Calculated properties

crystal & symmetry & method & remark & energy relative to the Pccn phase [meV/atom] \\
\hline
antimony trioxide (Sb2O3) & Cmcm, no. 63 & optB88-vdW & doubtful: it relaxed to a cell whose proportions differ from the given one's by over 8% & 285.8 \\